Simulation summary

formula & space group & system & theory & remark & result & measured \\
\hline
monoclinic TaBiO₄ & #13 & - & DFT-r2SCAN & - & K0 129 GPa & - \\
Cs2Na2SnSi11As10P2 & Pm & - & DFT-r2SCAN & - & ΔEf -0.30 eV per atom & - \\
(001)-oriented monoclinic Ga₃ScCa₄O₁₀ surface & #14 & - & DFT-r2SCAN & - & surface energy σ 1.34 J/m^2 & - \\
ZrTiO4 & P2/c & - & DFT-r2SCAN & - & crystal density 5.30 g/cm^3; energy relative to competing phases 5 meV per atom; energy of cohesion 7.15 eV per atom & ZrTiO4 (orthorhombic, Pbcn): density = 5.15 g/cm³ (theoretical density from unit cell) \\
Li24MgZn7P4 & P3m1 & (0001) surface & DFT-r2SCAN & on the first side of (0001), next to Li and Mg & activation barrier Ea for N₂(ads) dissociation calculated with the r2SCAN functional 0.76 eV; energy of the N₂ dissociation transition state with the r2SCAN functional -0.04 eV & - \\
KPt4CdB2 & I-42m & - & DFT-r2SCAN & - & ΔEf -0.36 eV per atom & - \\
rhombohedral Sn₆Ca₃SrGe₂P₈ & #166 & - & DFT-r2SCAN & - & V/N 24.1 Å³/atom & - \\
(010)-oriented orthorhombic Nb₂AgSe₄ surface & #58 & - & DFT-r2SCAN & - & E_vac − EF 3.90 eV & - \\